Si(100)-(2×1), with one OH and one H on each dimer, and every OH on the same side of the row, surface Si atom (bonded to O and 2 Si, and to O of the adsorbate; 1.5 Å below the adsorbate-free surface's top heavy atom) beside reacted N2O (split into N2 (with no bond to the surface) and O (on Si)), coverage 0.85 per nm² by r2SCAN ΔSCF on r2SCAN+rVV10 geometries (remark: other products may be lower) -> core-level Si 2p3/2 binding energy (from the vacuum level of the adsorbate-free surface, calibrated to one measured line) 105.28 eV, core-level Si 2p3/2 binding-energy shift (relative to the substrate's own line) 1.71 eV, initial-state part of the Si 2p3/2 shift (relative to the substrate's own line) 0.91 eV, final-state (screening) part of the Si 2p3/2 shift (relative to the substrate's own line) 0.80 eV
amorphous SiO2 with 4.1 OH per nm², Si atom (in F2Si; bonded to 2 F, and to O and Si of the surface) of reacted SiF2 (inserted into a surface Si-O bond), coverage 0.69 per nm² by HSE06 ΔSCF on r2SCAN+rVV10 geometries (remark: its lab check passed, but had no case like this; one small patch, and a learned potential made the glass; the surface is metastable, as it has a lower form; other products may be lower) -> core-level Si 2p3/2 binding energy (from the vacuum level of the adsorbate-free surface, calibrated to one measured line) 108.63 eV, core-level Si 2p3/2 binding-energy shift (relative to the substrate's own line) -0.28 eV